Within CCSD(T)//ωB97X-D3(BJ), the gas-phase EI fragmentation pathway CoF2(OH) + e⁻ → CoF(OH) + F⁺ + 2e⁻ (remark: not checked against measurements) is found to have a 0 K thermochemical limit for the reaction of 20.66 eV.